Calculated properties

Calculations on MnIr5 [Cmmm] with r2SCAN yield a ΔEf of -0.16 eV atom⁻¹.
Calculations on MnFe7 [Fm-3m] with r²SCAN+rVV10 yield a ΔEf of 0.12 eV atom⁻¹.
Calculations on CsLiCuAgBr4 [C2] with PET-OMAD-S (machine-learned potential) yield a ΔEf of -1.05 eV atom⁻¹.
With HSE06, we obtain for LaRhSi2 [R-3m] (remark: doubtful: it includes the strain energy of another functional's geometry) a ΔEf of -1.07 eV atom⁻¹.
Calculations on TiHf2NbC2 [Pm] with LDA (remark: doubtful: it includes the strain energy of another functional's geometry) yield a ΔEf of -0.63 eV atom⁻¹.
With SevenNet-l3i5 (machine-learned potential), we obtain for SrLaNi2Sb2 [P-3m1] a ΔEf of -0.79 eV atom⁻¹.
Calculations on BiAs3S2Te4 [R3m] with rVV10 yield a ΔEf of -0.09 eV atom⁻¹.
With RPA@r²SCAN, we obtain for BaHfSb2 [R-3m] a ΔEf of -0.86 eV atom⁻¹.
Calculations on RbNaIn2Br4 [P2/m] with r2SCAN yield a ΔEf of -1.36 eV atom⁻¹.
Calculations on WMoRu [P4/nmm] with SevenNet-l3i5 (machine-learned potential) yield a ΔEf of 0.06 eV atom⁻¹.
With LDA, we obtain for GeS2 [P21/c] (remark: doubtful: it includes the strain energy of another functional's geometry) a ΔEf of -0.39 eV atom⁻¹. As measured, GeS2 (phase not stated) has a formation enthalpy of -125.4 kJ/mol (298 K).
Calculations on Na2MoF5 [P4/mmm] with TPSS (remark: not the ground state; doubtful: it includes the strain energy of another functional's geometry) yield a ΔEf of -2.32 eV atom⁻¹.